DFT results

LDA gives a parallel bilayer of H-MoTe2 in AbA BcB stacking (at +1% biaxial strain, sites lettered from the bottom, anions in capitals) (remark: not checked against measurements) an interlayer separation measured between the facing planes of atoms of 3.298 angstrom, a potential step (top vacuum minus bottom vacuum) of -76.3 mV, an interlayer shear phonon frequency with the layers treated as rigid of 18.6 1/cm, a layer-breathing mode (LBM) frequency for rigid layers of 25.8 1/cm, an E_VB(K) − E_(VB−1)(K) of 91 meV and a difference in mean electrostatic potential at the atomic sites (upper layer minus lower) of -71.6 mV.